Q: What does PBEsol on HSE06+D3(BJ) geometries give for an O dangling bond (backed by two Hf) (charge 0; spin moment 1 μB; 1.2 Å into the amorphous HfO2 from the interface; nearest its centre are O at 0.0 Å, Hf at 2.1 Å and Hf at 2.2 Å) in a stack of a-HfO2/ML-MoS2 (remark: atoms' shifts narrowly missed their lab check; one small model of the interface)?
A: The initial-state S 2p XPS shift produced by the defect at a single atomic site 2.9 Å from its center is -0.08 eV, the initial-state O 1s XPS shift produced by the defect at a single atomic site 3.0 Å from its center is 0.04 eV, the initial-state O 1s XPS shift produced by the defect at a single atomic site 3.4 Å from its center is -0.06 eV, the initial-state S 2p XPS shift produced by the defect at a single atomic site 3.4 Å from its center is -0.05 eV, the initial-state Hf 4f XPS shift produced by the defect at a single atomic site 3.5 Å from its center is 0.03 eV and the initial-state S 2p XPS shift produced by the defect at a single atomic site 3.6 Å from its center is -0.06 eV.